DFT results

Ta₁₆Zn₇CuO₄₈(001) (C2/m) by r2SCAN -> γ_surf 1.39 J m⁻²
In2TiO5 (Pnma), (100) surface by r2SCAN -> γ_surf 1.01 J m⁻²
OsAc₂N₃(100) (Immm) by r2SCAN+rVV10 -> γ_surf 1.40 J m⁻²
Cs8PdI6 (Pm-3m), (111) surface by r2SCAN+rVV10 -> γ_surf 0.23 J m⁻²